Calculated properties

* conversion of surface-bound SiI2OC(CH3)(CHC(CH3)(O)) to surface-bound SiIOC(CH3)(CHC(CH3)(O)) plus one I adatom on the silicon-terminated (011) face of MnP-type RhSi (b the shortest axis, c the longest): harmonic transition-state theory on r2SCAN+rVV10//rev-vdW-DF2 (remark: the same calculation in rev-vdW-DF2 missed its lab check on barriers; the barrier may be too low, as DFT didn't follow the whole path) log10 of the forward rate constant in s⁻¹ (200 °C) 7.2, log10 of the forward rate constant in s⁻¹ (300 °C) 8.1, log10 of the forward rate constant in s⁻¹ (400 °C) 8.8, log10 of the backward rate constant in s⁻¹ (300 °C, per site at unit coverages) 4.0
* dissociation of adsorbed HF into F* and H* on Mo(321) at a F precoverage of 10.8 nm⁻², 1.11 nm² cell: harmonic transition-state theory on rev-vdW-DF2 (remark: this method missed its lab check on clean surfaces' barriers; the barrier may be too high, as the path starts above the reactants' lowest state) log10 of the forward rate constant in s⁻¹ (200 °C) 6.9, log10 of the forward rate constant in s⁻¹ (300 °C) 7.8, log10 of the forward rate constant in s⁻¹ (400 °C) 8.5, log10 of the backward rate constant in s⁻¹ (300 °C, per site at unit coverages) 2.5, log10 of the reaction probability per collision from the gas (300 °C, if the layer doesn't block it) -4.7